DFT results

- amorphous Ga-Zn-O with Ga:Zn = 1:5, Zn atom (bonded to 3 O; to 4 O without the defect; 1.51 Å from the defect) at an O vacancy (charge 0; the missing O was bonded to 4 Zn; nearest metals Zn at 1.5 Å, Zn at 1.5 Å, Zn at 1.9 Å, Zn at 2.4 Å and Zn at 3.4 Å): r²SCAN (remark: such values missed their lab check; a learned potential made the glass) quadrupole coupling C_Q of ⁶⁷Zn 11.6 MHz, field-gradient asymmetry η 0.52
- amorphous In-Ga-Zn oxide (In:Ga:Zn = 1:1:4), Zn atom (bonded to 4 O at 1.93 to 2.02 Å), defect-free, quenched sample 6: r²SCAN (remark: such values missed their lab check; a learned potential made the glass) quadrupole coupling C_Q of ⁶⁷Zn 11.8 MHz, field-gradient asymmetry η 0.77
- amorphous In-Zn-O with In:Zn = 1:2, Zn atom (bonded to 4 O; to 5 O without the defect; 3.97 Å from the defect) at interstitial H (charge -1; as H on metal; nearest metals In at 1.8 Å, Zn at 1.9 Å, Zn at 2.1 Å, In at 2.9 Å and In at 2.9 Å): HSE06 on r2SCAN geometries (remark: such values missed their lab check; a learned potential made the glass; usually not the lowest form at this charge) quadrupole coupling C_Q of ⁶⁷Zn -22.8 MHz
- amorphous In-Ga-Zn oxide (In:Ga:Zn = 5:1:3), Zn atom (bonded to 5 O at 1.98 to 2.10 Å), defect-free, quenched sample 6: r²SCAN (remark: such values missed their lab check; a learned potential made the glass; the sign means little, as η is near 1) quadrupole coupling C_Q of ⁶⁷Zn -12.1 MHz, field-gradient asymmetry η 0.96
- amorphous In-Zn oxide (In:Zn = 1:5), Zn atom (with a share of the trapped electrons; neighbours O at 1.97, 2.00 and 2.05 Å; nearest metal In at 2.55 Å; 1.98 Å from the defect) at an O vacancy with one H 4.0 Å away (charge -1; as H on metal; the missing O was bonded to 4 Zn; the metals nearest to the vacant site are In at 1.9 Å, Zn at 2.0 Å, Zn at 2.0 Å, Zn at 2.0 Å and In at 3.2 Å): r²SCAN (remark: such values missed their lab check; a learned potential made the glass; it may ionize in a larger cell; metals trap two of the electrons, and in HSE06 such forms are almost never as stable as charge +1) quadrupole coupling C_Q of ⁶⁷Zn 19.7 MHz, field-gradient asymmetry η 0.32
- amorphous Ga-Zn-O with Ga:Zn = 1:2, Zn atom (with a share of the trapped electrons; neighbours O at 1.97, 2.09 and 2.10 Å; nearest metal Zn at 2.43 Å; 1.48 Å from the defect) at an O vacancy with one H 2.6 Å away (charge -1; as H on metal; the missing O was bonded to 4 Zn; the metals nearest to the vacant site are Zn at 1.5 Å, Zn at 1.6 Å, Zn at 1.8 Å, Zn at 2.1 Å and Zn at 3.5 Å): HSE06 on r2SCAN geometries (remark: such values missed their lab check; a learned potential made the glass; metals trap two of the electrons, and in HSE06 such forms are almost never as stable as charge +1; the sign means little, as η is near 1) quadrupole coupling C_Q of ⁶⁷Zn -18.2 MHz, field-gradient asymmetry η 0.93
- amorphous indium gallium zinc oxide with an atomic ratio of In:Ga:Zn = 1:3:6, Zn atom (bonded to 4 O at 1.96 to 2.02 Å), defect-free, quenched sample 8: HSE06 on r2SCAN geometries (remark: such values missed their lab check; a learned potential made the glass) quadrupole coupling C_Q of ⁶⁷Zn 33.6 MHz
- amorphous In-Zn oxide (In:Zn = 1:3), Zn atom (bonded to 4 O; 3.54 Å from the defect) at an O vacancy holding one H (charge -1; as H on metal; the missing O was bonded to 1 In and 3 Zn; nearest metals Zn at 1.3 Å, In at 2.0 Å, Zn at 2.1 Å, Zn at 2.3 Å and Zn at 3.1 Å): HSE06 on r2SCAN geometries (remark: such values missed their lab check; a learned potential made the glass; it may ionize in a larger cell; metals trap two of the electrons, and in HSE06 such forms are almost never as stable as charge +1) quadrupole coupling C_Q of ⁶⁷Zn 17.6 MHz